{"formula": "α-cristobalite SiO2 (101) with silanol number αOH = 4.9 nm⁻² (single silanols)", "case": "C atom (in C2H8NSi; bonded to 3 H and N; one of 2 alike) of the adsorbed product of the step O-SiH(NMe2)2* → O-SiH2(NMe2)* + MeN=CH2 (earlier: SiH(NMe2)3 binds at O-H and loses NMe2 as HNMe2), coverage 0.61 × 10¹⁴ cm⁻²", "xc": "HSE06 ΔSCF on r²SCAN+rVV10 geometries", "remark": "not checked against measurements; the product may have lower forms", "C 1s core-level shift relative to C bonded to 3 H and N in gas-phase SiH(NMe2)3 [eV]": 0.30}
{"formula": "Mo(110), with half a layer of O in threefold hollows (2×1)", "case": "C atom (in C3H3N2; bonded to H, C and N; one of 2 alike) of reacted imidazole (split into C3H3N2 (on Mo) and H (on Mo)), coverage 0.89 per nm²", "xc": "RPBE ΔSCF on r²SCAN+rVV10 geometries", "remark": "not checked against measurements; other products may be lower", "core-level C 1s binding-energy shift (relative to C bonded to H, C and N in gaseous imidazole, 1.37 and 1.37 Å from its heavy neighbours, after adding the adsorbate-free surface's work function) [eV]": -0.71}
{"formula": "Si(100)-(2×1), with one H on each dimer atom", "case": "C atom (in C2H6Ga; bonded to 3 H and Ga; one of 2 alike) of reacted GaMe3 (split into C2H6Ga (on Si) and CH3 (on Si)), coverage 0.85 per nm²", "xc": "HSE06 ΔSCF on r²SCAN+rVV10 geometries", "remark": "not checked against measurements; other products may be lower", "C 1s BE shift relative to C coordinated to 3 H and one Ga in trimethylgallium (TMG) vapor [eV]": -1.01}
{"formula": "hydroxylated (0001) surface of α-Al2O3 with a bridging OH density of 15.3 nm⁻²", "case": "C atom (in C5HF6O2, which has no bond to the surface; bonded to 3 F and C; one of 2 alike) of reacted hexafluoroacetylacetone (enol) (split into C5HF6O2 (with no bond to the surface) and H (on O)), coverage 0.73 × 10¹⁴ cm⁻²", "xc": "r²SCAN ΔSCF on r²SCAN+rVV10 geometries", "remark": "not checked against measurements; other products may be lower", "C 1s core-level shift (CLS) referenced to C in gas-phase hfacH bound to 3 F and C with bond lengths to heavy atoms of 1.32, 1.34, 1.35 and 1.54 Å [eV]": -2.25, "initial-state part of the C 1s shift (relative to C bonded to 3 F and C in gaseous Hhfac, 1.32, 1.34, 1.35 and 1.54 Å from its heavy neighbours) [eV]": -1.43, "final-state (screening) part of the C 1s shift (relative to C bonded to 3 F and C in gaseous Hhfac, 1.32, 1.34, 1.35 and 1.54 Å from its heavy neighbours) [eV]": -0.82}